Crystal & Space group & Method & Remark & Energy of mixing from TaN and NbN in the P-6m2 structure [meV/atom] \\
\hline
rhombohedral TaNb$_{2}$N$_{3}$ & R32, No. 155 & GGA-PBEsol & doubtful: it includes the strain energy of another functional's geometry & -2.614 \\